First-principles data

Q: What does PBE0@PBE give for spinel Al2CdO4 (Fd-3m)?
A: The calculated bandgap energy is 4.96 eV.